First-principles data

Calculations on P4Sc3 (space group #129) with a learned potential, on a structure that the potential relaxed and DFT didn't yield a volume by a learned potential, on a structure that it relaxed and DFT didn't of 17.64 Å³ per atom, a formation energy by a learned potential, on a structure that it relaxed and DFT didn't of -1.228 eV per atom and an energy above rivals by a learned potential, on a structure that it relaxed and DFT didn't of 173 meV per atom.
With a learned potential, on a structure that the potential relaxed and DFT didn't, we obtain for CoGe2Mg (space group #63) a volume by a learned potential, on a structure that it relaxed and DFT didn't of 16.22 Å³ per atom, a formation energy by a learned potential, on a structure that it relaxed and DFT didn't of -0.117 eV per atom and an energy above rivals by a learned potential, on a structure that it relaxed and DFT didn't of 142 meV per atom.
With a learned potential, on a structure that the potential relaxed and DFT didn't, we obtain for F4KMo (space group #5) a volume by a learned potential, on a structure that it relaxed and DFT didn't of 16.61 Å³ per atom, a formation energy by a learned potential, on a structure that it relaxed and DFT didn't of -2.600 eV per atom and an energy above rivals by a learned potential, on a structure that it relaxed and DFT didn't of 67 meV per atom.
Calculations on Al2BiNaO6 (space group #146) with a learned potential, on a structure that the potential relaxed and DFT didn't yield a volume by a learned potential, on a structure that it relaxed and DFT didn't of 10.27 Å³ per atom, a formation energy by a learned potential, on a structure that it relaxed and DFT didn't of -2.257 eV per atom and an energy above rivals by a learned potential, on a structure that it relaxed and DFT didn't of 116 meV per atom.